When mercury(I) fluoride (HgF) (No. 139) is calculated with r2SCAN+D3(BJ), the frequency of the lowest Γ-point optical mode (negative values denote imaginary frequencies) is 43.40 cm^-1.
We ran PET-OMat-S (machine-learned potential) on Ca3MgZn2N2Sb2 (Pm) and found that its frequency of the lowest Γ-point optical mode (negative values denote imaginary frequencies) is 40.61 cm^-1.
When TaW$_4$Mo$_4$ (No. 139) is calculated with SevenNet-0 (machine-learned potential), the frequency of the lowest Γ-point optical mode (negative values denote imaginary frequencies) is 69.25 cm^-1.
When ordered CdSnSb$_{1.5}$P$_{0.5}$ (No. 5) is calculated with PET-MAD-S 1.6 (machine-learned potential), the frequency of the lowest Γ-point optical mode (negative values denote imaginary frequencies) is 42.57 cm^-1.